DFT results

Calculations on Mg3 Mn1 Se4 [P-43m, No. 215] with r²SCAN+rVV10 yield a magnetic moment of 0.00 μB per atom. With r²SCAN, we obtain for Zr2RuIrSb2 [P-4m2] a magnetic moment of 0.00 μB per atom. With r²SCAN, we obtain for Ga2 Pt1 Yb1 [Cmcm, No. 63] a magnetic moment of 0.00 μB per atom. Calculations on La2Os3Al [R-3m] with r²SCAN (remark: the magnetic order is undecided) yield a magnetic moment of 0.24 μB per atom. Calculations on Os1 Zr3 [P4/mmm, No. 123] with r²SCAN yield a magnetic moment of 0.00 μB per atom. With r²SCAN, we obtain for Tl2SiF6 [Fm-3m] a magnetic moment of 0.00 μB per atom. With r²SCAN, we obtain for Ba2 Br6 Zn1 [R-3, No. 148] a magnetic moment of 0.00 μB per atom. With r²SCAN, we obtain for AcPO4 [P6222] a magnetic moment of 0.00 μB per atom. Calculations on Na2 Ni1 P2 [P21/c, No. 14] with r²SCAN yield a magnetic moment of 0.00 μB per atom. Calculations on Rh3 Te4 [Cmce, No. 64] with r²SCAN+rVV10 yield a magnetic moment of 0.00 μB per atom. With GGA-PBEsol, we obtain for In2 Li1 Sc1 [P4/mmm, No. 123] (remark: the magnetic order is undecided) a magnetic moment of 0.07 μB per atom. With r²SCAN+D4, we obtain for Cl1 Nb1 O2 [P21/m, No. 11] a magnetic moment of 0.00 μB per atom. Calculations on As1 Ta1 Tc2 [Fm-3m, No. 225] with r²SCAN yield a magnetic moment of 0.00 μB per atom. With r²SCAN, we obtain for As2 Ca1 Pt2 Zr1 [P63/mmc, No. 194] a magnetic moment of 0.00 μB per atom. With r²SCAN, we obtain for As2 Sn1 Zn1 [P-4m2, No. 115] a magnetic moment of 0.00 μB per atom. With r²SCAN+rVV10, we obtain for Hf1 Sc2 Se4 [P2/m, No. 10] a magnetic moment of 0.00 μB per atom. With r²SCAN+rVV10, we obtain for In1 S4 Si1 Tl1 [I222, No. 23] a magnetic moment of 0.00 μB per atom. With GGA-PBE, we obtain for Bi1 Cu1 Sr1 Te1 [P4/nmm, No. 129] a magnetic moment of 0.00 μB per atom. Calculations on LaNbO4 [P21/c] with r²SCAN yield a magnetic moment of 0.00 μB per atom. Calculations on Ca1 In2 Te1 [I4/mmm, No. 139] with GGA-PBEsol yield a magnetic moment of 0.00 μB per atom. Calculations on K1 O2 Rh1 [R-3m, No. 166] with r²SCAN yield a magnetic moment of 0.00 μB per atom. With r²SCAN+rVV10, we obtain for N4 Sr1 Ta2 [P2/c, No. 13] a magnetic moment of 0.00 μB per atom. With r²SCAN, we obtain for ZrNiAl-type LaPdSn a magnetic moment of 0.00 μB per atom. With r²SCAN, we obtain for Sc1 Zr1 [C2/m, No. 12] a magnetic moment of 0.00 μB per atom.